| Crystal | Space group | Theory | Result |
|---|---|---|---|
| CdCs₂F₅K | Immm | r2SCAN | minimum Cd–F interatomic distance 2.18 Å; minimum Cs–F interatomic distance 2.92 Å; minimum K–F interatomic distance 3.15 Å |
| Mg3CdBr8 | R-3m | r2SCAN+rVV10 | minimum Mg–Br interatomic distance 2.68 Å; minimum Cd–Br interatomic distance 2.76 Å |
| Ga₃Rh₂Sc | Cmcm | r2SCAN | minimum Rh–Ga interatomic distance 2.47 Å; minimum Sc–Ga interatomic distance 2.90 Å |
| Ba3Sr5Cu6Co2O24 | Cm | r2SCAN | minimum Co–O interatomic distance 1.74 Å; minimum Cu–O interatomic distance 1.82 Å; minimum Sr–O interatomic distance 2.59 Å; minimum Ba–O interatomic distance 2.70 Å |
| CsNiO₈Tc₂ | P1̄ | r2SCAN+U | minimum Tc–O interatomic distance 1.72 Å; minimum Ni–O interatomic distance 2.02 Å; minimum Cs–O interatomic distance 3.16 Å |
| BrCl₅RuTl₂ | Fmm2 | r2SCAN+rVV10 | minimum Ru–Cl interatomic distance 2.30 Å; minimum Ru–Br interatomic distance 2.48 Å; minimum Tl–Br interatomic distance 3.41 Å |
| Ga₂Pd₃Sr₂ | C2/m | r2SCAN | minimum Pd–Ga interatomic distance 2.50 Å; minimum Sr–Ga interatomic distance 3.17 Å |
| MgPd₅Zn₆ | Immm | r2SCAN | minimum Pd–Zn interatomic distance 2.58 Å; minimum Mg–Pd interatomic distance 2.73 Å |
| Bi₃K₃PuS₈ | R3̄m | r2SCAN+rVV10 | minimum Pu–S interatomic distance 2.71 Å; minimum Bi–S interatomic distance 2.83 Å; minimum K–S interatomic distance 3.17 Å |
| Ca₂K₃O₆Ru | C2/m | r2SCAN | minimum Ru–O interatomic distance 2.01 Å; minimum Ca–O interatomic distance 2.35 Å; minimum K–O interatomic distance 2.63 Å |
| CoNi2InB | P4/mmm | r2SCAN | minimum Co–B interatomic distance 1.93 Å; minimum Ni–B interatomic distance 1.94 Å; minimum Ni–In interatomic distance 2.74 Å |
| C₁₄H₁₈ClNO₂ | P1̄ | r2SCAN+rVV10 | minimum C–H interatomic distance 1.08 Å; minimum C–O interatomic distance 1.21 Å; distance between nearest carbon atoms 1.39 Å; minimum C–N interatomic distance 1.45 Å; minimum C–Cl interatomic distance 1.74 Å |
| ZrRu2IrB | P4/mmm | r2SCAN | minimum Ir–B interatomic distance 2.04 Å; minimum Ru–B interatomic distance 2.06 Å; minimum Zr–Ru interatomic distance 2.90 Å |
| Ba₂La₂MgO₁₂Ti₃ | R3̄m | r2SCAN | minimum Ti–O interatomic distance 1.90 Å; minimum Mg–O interatomic distance 2.03 Å; minimum La–O interatomic distance 2.68 Å; minimum Ba–O interatomic distance 2.82 Å |
| AlAuZr₆ | P4/mmm | r2SCAN | minimum Zr–Al interatomic distance 3.08 Å; minimum Zr–Au interatomic distance 3.08 Å; distance between nearest zirconium atoms 3.08 Å |
| IrNiPdRh | P4mm | r2SCAN | minimum Ni–Ir interatomic distance 2.55 Å; minimum Ni–Pd interatomic distance 2.62 Å; minimum Rh–Ir interatomic distance 2.66 Å |
| Au₈Pt₄Y | I4/mmm | r2SCAN | minimum Pt–Au interatomic distance 2.71 Å; minimum Y–Au interatomic distance 2.99 Å |
| Ca4MgIr | C2/c | r2SCAN | minimum Ca–Ir interatomic distance 2.87 Å; minimum Ca–Mg interatomic distance 3.41 Å |
| Hf₃PSe₃ | I4₁32 | r2SCAN | minimum Hf–P interatomic distance 2.53 Å; minimum Hf–Se interatomic distance 2.70 Å |
| Co₂FO₃ | Cmce | r2SCAN+U | minimum Co–O interatomic distance 1.75 Å; minimum Co–F interatomic distance 2.04 Å |
| AlAu₃Ga₂ | Pmmn | r2SCAN | minimum Au–Al interatomic distance 2.55 Å; minimum Au–Ga interatomic distance 2.58 Å |
| Al₂Ca₅Sb | I4/mcm | r2SCAN | distance between nearest aluminum atoms 2.62 Å; minimum Ca–Al interatomic distance 3.17 Å; minimum Ca–Sb interatomic distance 3.42 Å |
| C16H10N2OS | P-1 | r2SCAN+rVV10 | minimum H–O interatomic distance 0.98 Å; minimum C–H interatomic distance 1.08 Å; minimum C–N interatomic distance 1.16 Å; distance between nearest carbon atoms 1.37 Å; minimum C–S interatomic distance 1.75 Å |
| CoCrRu | P2₁/m | r2SCAN | distance between nearest cobalt atoms 2.52 Å; minimum Cr–Ru interatomic distance 2.54 Å |
| CrMg₂O₄ | C2/c | r2SCAN+U | minimum Cr–O interatomic distance 1.87 Å; minimum Mg–O interatomic distance 1.95 Å |
| Ag₇Al₃ | C2/m | r2SCAN | minimum Ag–Al interatomic distance 2.76 Å |
| ordered Hf₁.₅Ti₀.₅Rh | P4/mmm | r2SCAN | minimum Hf–Rh interatomic distance 2.80 Å; minimum Hf–Ti interatomic distance 2.93 Å |
| Ba₃H₉Li₂Na | P3̄m1 | r2SCAN | minimum Li–H interatomic distance 1.93 Å; minimum Na–H interatomic distance 2.15 Å; minimum Ba–H interatomic distance 2.84 Å |
| Na3GaH6 | Cmc21 | r2SCAN | minimum Ga–H interatomic distance 1.58 Å; minimum Na–H interatomic distance 2.14 Å |
| Fe₅MnTi₆ | Cmmm | r2SCAN | minimum Ti–Fe interatomic distance 2.54 Å; minimum Ti–Mn interatomic distance 2.54 Å |
| CmHBr₂ | P6₃/mmc | r2SCAN+rVV10 | nearest-neighbour distance d(Cm–H) 2.26 Å; nearest-neighbour distance d(Cm–Br) 2.98 Å |
| Ti4SnTe8 | F-43m | r2SCAN+rVV10 | minimum Ti–Te interatomic distance 2.72 Å; minimum Sn–Te interatomic distance 2.79 Å |